Crystal; Symmetry; System; Functional; Work function Φ [eV]
LaAg2Zn(11-20) surface; R-3m; film 4.6 angstroms in thickness; r2SCAN meta-GGA; 3.62
AlSn4(001) surface; Ccce; film 9.9 angstroms in thickness; r2SCAN meta-GGA; 4.28